Calculated properties

- anatase polymorph of TiO₂ with 1 In and 1 Sb incorporated substitutionally at Ti sites for every 8 formula units, lowest arrangement found, stress-free, space group P1: r2SCAN+rVV10 (remark: not checked against measurements) CN_eff(In) 5.9, maximum displacement d_max of In from its ideal site 0.04 angstrom, mean distance between antimony and its coordinating neighbours 1.974 angstrom, shortest nearest-neighbour bond length at Sb sites 1.958 angstrom, CN_eff(Sb) 6, maximum displacement d_max of Sb from its ideal site 0.06 angstrom
- orthorhombic antipolar HfO₂ (space group No. 61, Pbca) containing indium on 6.25% and niobium on 6.25% of its cation sites, stress-free, one quasi-random Hf28In2Nb2O64 cell: r2SCAN+rVV10 CN_eff(In) 6.8, average bond length lav of In 2.202 angstrom, CN_eff(Hf) 6.8, average bond length lav of Hf 2.133 angstrom, CN_eff(Nb) 6.7, average bond length lav of Nb 2.052 angstrom